First-principles data

Compound	Case	Theory	Remark	Result
Ru_6 cluster on uncovered β-Mo2N(001)	lowest form found, unreacted with the surface	DFT (PBEsol)	the same calculation in r2SCAN+rVV10 missed its lab check; a larger cell may hold a lower, longer shape; rests on an intact structure that is metastable against reacting with the surface	cluster binding energy per atom vs. separated adatoms on the surface (positive = bound) 0.43 eV; energy cost of splitting off one atom as an isolated adatom 0.49 eV; fragmentation energy, N → 4 + 2 atoms, both fragments adsorbed 1.21 eV; fragmentation energy, N → 3 + 3 atoms, both fragments adsorbed 1.14 eV
Mn2 cluster adsorbed on the clean (-111) surface of monoclinic HfO2	lowest form found, unreacted with the surface	DFT (PBEsol)	the same calculation in r2SCAN+rVV10 missed its lab check	per-atom atomization energy of the supported cluster, to free atoms and the bare surface 1.97 eV
added Li atom in a-TiO2	charge +1, mean over cells	PBEsol on r2SCAN geometries	not checked against measurements; a learned potential made the glass	overall barrier to travel 10 Å from the most stable position 1.22 eV
In-Ga-Zn oxide (amorphous, 1:1:4 metal atomic ratio)	O atom (bonded to 1 Ga and 3 Zn; 3.04 Å from the defect) at an O vacancy (charge 0; the missing O was bonded to 1 Ga and 3 Zn; nearest metals Zn at 1.5 Å, Ga at 1.6 Å, Zn at 2.2 Å, Zn at 2.6 Å and Zn at 2.8 Å)	HSE06 on r2SCAN geometries	such values missed their lab check; a learned potential made the glass; includes a lasting rearrangement of the glass	electric quadrupole coupling constant C_Q of the O-17 nucleus -2.59 MHz
TiN(100) (clean surface)	reaction RuCp2 → C10H9Ru* + H* (by C-H scission, on the surface's metal atoms; RuCp2 = bis(cyclopentadienyl)ruthenium) at a full inhibitor layer of bis(dimethylamino)dimethylsilane (bound by SiMe2(NMe2)2 → SiC4H12N* + C2H6N*; 1.1 per nm²), 1.78 nm² cell, gas at 10 Pa	transition-state theory on rev-vdW-DF2//r2SCAN+rVV10	not checked against measurements; with estimated vibrations	log10 of the backward rate constant (s⁻¹) at 250 °C 4.0; base-10 logarithm of the reactive sticking coefficient, 250 °C -16.7
amorphous In-Zn oxide (In:Zn = 1:1)	O atom (bonded to 3 In and 1 Zn at 2.02 to 2.19 Å), defect-free, quenched sample 3	DFT (r2SCAN)	such values missed their lab check; a learned potential made the glass	electric quadrupole coupling constant C_Q of the O-17 nucleus -3.02 MHz; quadrupole asymmetry parameter η 0.80
amorphous InGaZnO4 with 6.9 OH per nm²	Si atom (in SiH2; bonded to 2 H, and to 2 O of the surface) of the adsorbed product of the step O-H* + O-SiH3* → (O)2SiH2* + H2 (earlier: SiH3(NiPr2) binds at O-H and loses NiPr2 as HNiPr2), coverage 0.86 per nm²	r2SCAN+rVV10	one small patch, and a learned potential made the glass; the surface is metastable, as it has a lower form; the product may have lower forms	length of the shortest silicon–hydrogen bond 1.48 Å; longest Si-H bond distance 1.50 Å; Si–O bond length to the surface 1.63 Å; height above the topmost non-hydrogen atom of the adsorbate-free surface 0.3 Å
amorphous In-Ga-Zn oxide (In:Ga:Zn = 5:1:6)	O atom (bonded to 2 In and 1 Zn; to 2 In and 2 Zn without the defect; 2.91 Å from the defect) at an O vacancy (charge 0; the missing O was bonded to 2 In and 1 Ga; nearest metals Ga at 1.5 Å, In at 1.8 Å, Zn at 3.2 Å, In at 3.3 Å and Zn at 3.4 Å)	HSE06 on r2SCAN geometries	such values missed their lab check; a learned potential made the glass; includes a lasting rearrangement of the glass	electric quadrupole coupling constant C_Q of the O-17 nucleus 4.16 MHz
In at the [1-210](10-12) STGB in hcp Ru (tilt axis [1-210], boundary plane (10-12))	one solute atom per 0.69 nm²	DFT (r2SCAN)	not checked against measurements	surface binding energy of the solute relative to a substitutional site in bulk Ru, negative for binding, at the most stable site on either fracture surface -2.85 eV
Si3H8(a) + Cl(a) → SiH3SiH2SiH2(a) + HCl(a) on Mo3Si(110) (Si-terminated)	-	harmonic transition-state theory on rev-vdW-DF2	this method missed its lab check on barriers; an adsorbate has partly split	log10 of the backward rate constant in site⁻¹ s⁻¹ at 300 °C and unit coverages 9.3
Rh(acac)3 crystal	molecular crystal, space group P21/c, 4 formula units per primitive cell, hypothetical packing copied from the Cr analogue	r2SCAN+rVV10//rev-vdW-DF2	the same calculation in rev-vdW-DF2 missed its lab check on differences between like compounds	electronic energy change on sublimation (no vibrational terms) 155.9 kJ/mol; enthalpy change on sublimation at 298 K 149.2 kJ/mol
substitutional defect W_Se in an unsupported 2H-WSe2 sheet one monolayer thick	-	dielectric-dependent range-separated hybrid r2SCAN	such values missed their lab check	(2+/+) charge transition level above the VBM -0.18 eV; (2+/+) charge transition level below the CBM 2.76 eV; ε(+2/+1) − E_vac -5.95 eV; (+/0) charge transition level above the VBM 0.96 eV; donor ionization energy (+/0) 1.61 eV; ε(+1/0) − E_vac -4.80 eV